Q: What does r²SCAN give for sodium barium palladium oxide (NaBa3PdO6) (R-3c)?
A: The E_f is -2.06 eV per atom.

Task: estimate the r²SCAN result for CsRbCdSn (P21/m).
Answer: E_f -0.29 eV per atom

Task: estimate the r²SCAN result for AcO2H2Cl (P2_1/m).
Answer: E_f -2.35 eV per atom

Q: What does r²SCAN give for Ru3Ir7 (C2/m)?
A: The E_f is -0.04 eV per atom.

Task: estimate the r²SCAN result for the Zr-Pd-Cu compound Zr3Pd2Cu (P4/mmm).
Answer: E_f -0.43 eV per atom

Task: estimate the r2SCAN+rVV10 result for cesium lead plutonium iodide (CsPbPuI6) (P312).
Answer: E_f -1.25 eV per atom

Q: What does r²SCAN give for the Sc-Au-Hg compound Sc3Au2Hg3 (P-62m)?
A: The E_f is -0.59 eV per atom.

Q: What does r2SCAN+rVV10 give for cesium copper tungsten sulfide (CsCuWS4) (P2_1/m)?
A: The E_f is -0.86 eV per atom.

Q: What does r2SCAN+U give for barium copper titanium oxide (BaCu3Ti4O12) (Im-3)?
A: The E_f is -2.52 eV per atom.

Q: What does r²SCAN give for Cd3Se3O10 (P2_1)?
A: The E_f is -1.07 eV per atom.

Q: What does r²SCAN give for lithium niobium oxide (Li3Nb7O19) (P6_3/m)?
A: The E_f is -2.77 eV per atom.

Task: estimate the r2SCAN+rVV10 result for AuCs8I4Cl3 (R-3m).
Answer: E_f -1.76 eV per atom